DFT results

Pb3HfO8 (P2) by r2SCAN+rVV10 => compression modulus 135 GPa
KBa4Sr3Bi3Te3 (R3) by r2SCAN+rVV10 => cell volume per atom 39.2 Å^3/atom